AlAuS₂(001) surface in C2/c, monoclinic (film thickness 14.6 Å) was studied in mTASK, where its electron affinity equals 2.93 eV.
Hf_Zr (site 3 of 3) in RuZr₅ in P4/mmm, tetragonal (substitution level 1/20) was studied in r2SCAN, where its substitution energy equals 0.07 eV.
YLaO₃ in Pmn2₁, orthorhombic was studied in r2SCAN, where its volume equals 14.3 Å³/atom.
Within r2SCAN, a neutral C-on-Mo antisite (site 1 of 2) in TiMoSiC3 in P3m1 (48-atom cell) is found to have a mean outward shift of the defect site's first shell of neighbours of -0.363 Å and a largest shift of a host atom of 0.402 Å.
Va_Fe[0] (site 3 of 5) in Co₃Fe₅B₈ in Pm, monoclinic (32-atom supercell) was studied in PBEsol, where its density of states within about 0.4 eV of the Fermi level equals 0.665 states/eV per atom, its spin polarisation near the Fermi level equals -44.42 %, its net spin moment of the cell equals 8.425 μB and its largest spin moment on one atom equals 0.999 μB.
Nb₂TiGe₂ in P4/mbm, tetragonal was studied in LDA, where its density of states within about 0.4 eV of the Fermi level equals 0.444 states/eV per atom.
Si substituting for C (next to 5 Hf and 1 Mo) in Hf3MoC4 in P-1 (1 in 16) was studied in MACE-MPA-0 (machine-learned potential), where its substitution energy equals 3.08 eV.
Sr₃SSe₂(11-20) surface in P-3m1, trigonal (film thickness 4.3 Å) was studied in PBEsol, where its theoretical band gap equals 2.54 eV.
Within rVV10, an ultrathin sheet of CrSeI in Pmmn, orthorhombic (3 monolayers) is found to have a largest spin moment on one atom of 2.950 μB.
La₂Ca₃ in R-3m, rhombohedral was studied in HSE06, where its density of states within about 0.4 eV of the Fermi level equals 1.014 states/eV per atom.
Within optPBE-vdW, InCu₄Pd₇(001) surface in P-1, triclinic (film thickness 19.8 Å) is found to have a work function of 5.12 eV.
VTi₂Se₆ in C2/m, monoclinic was studied in optB88-vdW, where its density of states within about 0.2 eV of the Fermi level equals 0.517 states/eV per atom, its spin polarisation near the Fermi level equals 69.95 % and its largest spin moment on one atom equals 1.203 μB.
Bi_Te (site 2 of 2) in Ag₂SrBaTe₂F₂ in P4mm, tetragonal (substitution level 1/8) was studied in r2SCAN+D3(BJ)-ATM (remark: doubtful), where its net spin moment of the cell equals 0.333 μB and its largest spin moment on one atom equals 0.087 μB.
Within r2SCAN, RbPS₃(110) surface in Immm, orthorhombic (film thickness 5.4 Å) is found to have an electron affinity of 3.07 eV.
Within BLYP, PdSrP(11-20) surface in P-6m2, hexagonal (film thickness 6.1 Å) (remark: doubtful: it includes the strain energy of another functional's geometry) is found to have a surface energy of 0.84 J/m2.
Co substituting for Al in MnAl12 in Im-3 (8.33% Co) was studied in optB88-vdW, where its density of states within about 0.4 eV of the Fermi level equals 0.493 states/eV per atom.